Calculated properties

I1 Ni1 O6 Rb1 (P312, #149), at the lattice parameters of KNiO6I | HSE06 | theoretical band gap: 3.25 eV
Al1 Ca4 Ga1 Ir2 Pt2 (C2, #5) | PBEsol | density: 8.433 g/cm^3 | mean NN distance: 2.697 angstrom | cell parameter a: 9.725 angstrom | length of lattice vector b: 5.678 angstrom | cell parameter along the c axis: 8.090 angstrom | lattice angle β of the conventional cell: 114.6 degrees
InVO4 (I41/a) | r2SCAN | conduction-band effective mass: 1.15 m₀
Co6 Ge6 Hf1 (P6/mmm, #191) | PBEsol | atomic volume: 12.7 Å^3/atom
Fe1 Ge2 Sc2 Zn4 (I4/mmm, #139), treated as non-magnetic | LDA (remark: doubtful: it includes the strain energy of another functional's geometry) | E − EFM (reference started ferromagnetic): 306.0 meV per Fe atom
Br12 Os1 S2 (C2/m, #12), at the lattice parameters of OsSe2Br12 | HSE06 | maximum site-projected spin moment: 1.390 μB
Ag1 H1 La2 O3 (Immm, #71) | rVV10 (remark: doubtful: it includes the strain energy of another functional's geometry) | E_f: -2.14 eV per atom
wurtzite beryllium selenide | CHGNet 0.3.0 (machine-learned potential) | atomic volume: 17.3 Å^3/atom
Ir5 Ni1 (Cmmm, #65) | LDA | DOS near EF (about ±0.2 eV): 1.294 states/eV per atom
NpN (neptunium nitride) (P6_3mc, #186) | LDA | atomic volume: 17.2 Å^3/atom
La4NiPdN4 (Cmmm), +2.4% biaxial strain in the (001) plane | r2SCAN (remark: doubtful: the average over energy may be far from the value at the Fermi level itself, and can even change the other way) | DOS near EF (about ±0.2 eV): 0.161 states/eV per atom
MgZn3Hf4N8 (C2) | revTPSS | directional harmonic mean hole mass ⟨1/mh*⟩⁻¹: 1.760 m₀
Cu1 Mg1 Rb1 S2 (Cmme, #67) | r2SCAN | bulk modulus: 26 GPa
Ca4Bi2O (I4/mmm), +1.5% uniaxial strain along [100], other dimensions held | HSE12 | theoretical band gap: 1.68 eV
N2 Ti1 V1 (C2/m, #12) | PBEsol | DOS near EF (about ±0.2 eV): 0.383 states/eV per atom
Sc4 Se1 Te2 (R-3m, #166), (11-20)-plane biaxial strain: -0.5% | PET-OMat-S (machine-learned potential) | atomic volume: 24.5 Å^3/atom